Simulation summary

We ran DD-RSH-CAM on a H interstitial (Hᵢ) in monoclinic K₆Si₂O₇ (P2₁/c, No. 14) and found that its ε(+/−) − Ev is 5.39 eV and its Ec − ε(+/−) is 2.54 eV.